Calculated properties

Li₂MnSnO₄ (space group P4₁) / r2SCAN+U / modulus of rigidity: 52 GPa / Young modulus: 133 GPa
(1 0 0) zinc-blende manganese(II) telluride surface, alternative termination / r2SCAN+rVV10 (remark: may be polar) / surface energy: 1.52 J/m2
KAg₃Zn₂Cl₈ (space group Pmn2₁) / r2SCAN / net magnetic moment μ: 0.00 Bohr magnetons per atom
Pr₄Ru₃Rh₁₂Hg₉B₈ (space group C2/m) / r2SCAN (remark: 4f levels left out) / calculated bandgap energy: 0.00 eV
Lu₆PtI₁₀ (space group P-1) / r2SCAN+rVV10 / ΔHf: -1.39 eV atom⁻¹
Sr₇Ir₄O₁₅ (space group R32) / r2SCAN / modulus of rigidity: 34 GPa / Young modulus: 92 GPa
GdIn3Ga8F36 (space group P-3) / r2SCAN / ρ_calc: 4.45 g cm⁻³ / energy relative to the most stable decomposition products: 27 meV/atom / atomization energy per atom: 4.35 eV atom⁻¹
Bi₂O₂(SO₃) (space group P1), (1 0 -1) slab / r2SCAN / surface energy: 0.36 J/m2